Computed values

rev-vdW-DF2 gives the band of the antisymmetric C-H stretch of CH3 bonded to Si (4 modes per cell) at the reacting site after the step O-H* + SiMe3(NC4H8) → O-SiMe2(NC4H8)* + CH4 on low-cristobalite SiO2(101) (single-silanol coverage: 4.9 nm⁻²) (lateral cell size 1.6 nm²) (remark: not checked against measurements; the product may have lower forms) an IR intensity per cell with the field normal to the surface of 7.7 km/mol.
DFT-PBEsol gives the band of the Ga-O stretch of OH bonded to Ga (the higher in wavenumber of 2 such; one mode per cell) at the reacting site before the step O-H* + MoO2Cl2 → O-MoO2Cl* + HCl on amorphous InGaZnO4 surface model (OH coverage = 6.9 nm⁻²) (lateral cell size 1.2 nm²) (remark: not checked against measurements; one small patch, and a learned potential made the glass; rough, from few k-points) an I_IR per cell (in-plane, x + y) of 82 km/mol.